When Ti3TaN4 in Pm-3m is calculated with PBEsol + spin-orbit coupling, the phonon energy below which half of the resistivity at 77 K lies is 21 meV. When HoB12 in Fm-3m is calculated with DFT-r2SCAN, the phonon energy below which half of the resistivity at 77 K lies is 16 meV. We ran PBEsol + spin-orbit coupling on Ta4WMo in P4/mmm and found that its phonon energy below which half of the resistivity at 77 K lies is 16 meV. When YNi2B2C in I4/mmm is calculated with DFT-r2SCAN, the phonon energy below which half of the resistivity at 77 K lies is 15 meV. When scandium trialuminide in R-3m, no. 166 is calculated with DFT-r2SCAN, the phonon energy below which half of the resistivity at 77 K lies is 21 meV. We ran DFT-r2SCAN on InPd2Sm2 in P4/mbm, no. 127 and found that its phonon energy below which half of the resistivity at 77 K lies is 9.3 meV. When YCoAl2 in Cmcm is calculated with DFT-r2SCAN, the phonon energy below which half of the resistivity at 77 K lies is 16 meV. We ran DFT-r2SCAN on Pt2Nd3 in R-3, no. 148 and found that its phonon energy below which half of the resistivity at 77 K lies is 7.0 meV. When InPd3 in Pm-3m, no. 221 is calculated with DFT-r2SCAN, the phonon energy below which half of the resistivity at 77 K lies is 12 meV. We ran PBEsol + spin-orbit coupling on Pd5HgAs in P4/mmm and found that its phonon energy below which half of the resistivity at 77 K lies is 12 meV. We ran DFT-r2SCAN on SnPdTb in Pnma, no. 62 and found that its phonon energy below which half of the resistivity at 77 K lies is 9.0 meV. When Pd3Te4 in Fd-3m, no. 227 is calculated with DFT-r2SCAN, the phonon energy below which half of the resistivity at 77 K lies is 9.3 meV. We ran PBEsol + spin-orbit coupling on Os2LaSi2 in I4/mmm, no. 139 and found that its phonon energy below which half of the resistivity at 77 K lies is 13 meV. When PdScGe in P-62m, no. 189 is calculated with DFT-r2SCAN, the phonon energy below which half of the resistivity at 77 K lies is 10 meV. We ran DFT-r2SCAN on Mg2Ga5 in I4/mmm and found that its phonon energy below which half of the resistivity at 77 K lies is 11 meV. When SnPt2Y in P6_3/mmc, no. 194 is calculated with PBEsol + spin-orbit coupling, the phonon energy below which half of the resistivity at 77 K lies is 11 meV. When Au4PdLa in P-6m2, no. 187 is calculated with DFT-r2SCAN, the phonon energy below which half of the resistivity at 77 K lies is 4.2 meV. We ran DFT-r2SCAN on CuZr2S4 in Fd-3m and found that its phonon energy below which half of the resistivity at 77 K lies is 12 meV. We ran DFT-r2SCAN on Nb5Ge in Cmmm, no. 65 and found that its phonon energy below which half of the resistivity at 77 K lies is 16 meV. We ran PBEsol + spin-orbit coupling on ZnY4Te3 in Cmmm, no. 65 and found that its phonon energy below which half of the resistivity at 77 K lies is 11 meV. When Al4PdYGe2 in R-3m, no. 166 is calculated with DFT-r2SCAN, the phonon energy below which half of the resistivity at 77 K lies is 17 meV. We ran PBEsol + spin-orbit coupling on AuMg2Sr in Cmcm, no. 63 and found that its phonon energy below which half of the resistivity at 77 K lies is 9.5 meV. When YMgIn in P-62m is calculated with DFT-r2SCAN, the phonon energy below which half of the resistivity at 77 K lies is 14 meV. We ran DFT-r2SCAN on SrAg2 in Imma and found that its phonon energy below which half of the resistivity at 77 K lies is 8.2 meV. When YGe2 in Cmmm is calculated with DFT-r2SCAN, the phonon energy below which half of the resistivity at 77 K lies is 8.7 meV. When Ti4AlCN2 in P63/mmc is calculated with DFT-r2SCAN, the phonon energy below which half of the resistivity at 77 K lies is 29 meV. We ran DFT-r2SCAN on Ru3VY2 in P6_3/mmc, no. 194 and found that its phonon energy below which half of the resistivity at 77 K lies is 12 meV. We ran PBEsol + spin-orbit coupling on InAuTi4N2 in P-6m2, no. 187 and found that its phonon energy below which half of the resistivity at 77 K lies is 12 meV. When antifluorite Rh2As is calculated with DFT-r2SCAN, the phonon energy below which half of the resistivity at 77 K lies is 15 meV. We ran DFT-r2SCAN on Nb2CAs MAX phase and found that its phonon energy below which half of the resistivity at 77 K lies is 20 meV. When zeta-Ti4N3 is calculated with DFT-r2SCAN, the phonon energy below which half of the resistivity at 77 K lies is 27 meV. When AgRuMg4La2 in Amm2, no. 38 is calculated with DFT-r2SCAN, the phonon energy below which half of the resistivity at 77 K lies is 8.4 meV.